| formula | symmetry | system | theory | remark | top optical phonon [cm-1] |
|---|---|---|---|---|---|
| Mo₄CoSi | No. 97 | - | PBEsol | without LO-TO splitting | 444 |
| Rb₃AuC₄N₄ | No. 161 | cell parameters taken from K₃AuC₄N₄ | r2SCAN | without LO-TO splitting | 2154 |
| Cu₃In | No. 221 | - | LDA | without LO-TO splitting | 222 |
| TaNbN₂ | No. 189 | - | PBEsol | without LO-TO splitting | 620 |
| MgTaN₂ | No. 166 | - | PET-OMat-S (machine-learned potential) | without LO-TO splitting | 651 |
| SrCo₂Ga₂ | No. 139 | - | SevenNet-0 (machine-learned potential) | without LO-TO splitting | 268 |
| WTlOBr₄ | No. 12 | under biaxial strain of +1.6% in the (100) plane, other dimensions fixed | r²SCAN+rVV10 | without LO-TO splitting | 383 |
| YNiB₂ | No. 38 | +0.75% axial strain in the [100] direction | PBEsol | without LO-TO splitting | 1009 |
| InSnSb | No. 156 | - | r2SCAN | without LO-TO splitting | 125 |
| Rb₂ZrBr₆ | No. 225 | - | r2SCAN | without LO-TO splitting | 227 |
| InGa₃PAs₃ | No. 38 | - | r2SCAN | without LO-TO splitting | 314 |
| Sc₃Ni₂Zn | No. 123 | -1.2% equibiaxial strain in (100) | r2SCAN | without LO-TO splitting | 279 |
| Al₂SbBi | No. 122 | - | PBEsol | without LO-TO splitting | 325 |
| Cd₂La₂CuAgP₄ | No. 8 | - | PBEsol | without LO-TO splitting | 311 |
| Ti3Cd2 | R-3m | on the lattice of Ti3Al2 | PBEsol | without LO-TO splitting | 263 |
| Tl₂HfBr₆ (thallium hafnium bromide) | No. 12 | - | r2SCAN | without LO-TO splitting | 204 |
| MgGeN2 | I-42d | - | SG4 | without LO-TO splitting | 740 |
| Sr₅MgO₆ | No. 12 | - | r²SCAN+D3(BJ)-ATM | without LO-TO splitting | 469 |
| Hf₂TiS₃Se₃ | No. 156 | - | rVV10 | without LO-TO splitting | 309 |
| Ca₂ZnTe₂S | No. 71 | - | BEEF-vdW | without LO-TO splitting | 245 |
| YPdSn | No. 189 | - | SevenNet-l3i5 (machine-learned potential) | without LO-TO splitting | 159 |
| NaGaO2 | R-3m | +3% biaxial strain in the (0001) plane | vdW-DF3-opt2 | doubtful; without LO-TO splitting | 521 |
| TiCr₅ | No. 12 | -1.6% equibiaxial strain in (010) | HSE06 | without LO-TO splitting | 388 |
| Sn₂ZrF₈ | No. 12 | -1.2% equibiaxial strain in (001) | rVV10 | without LO-TO splitting | 570 |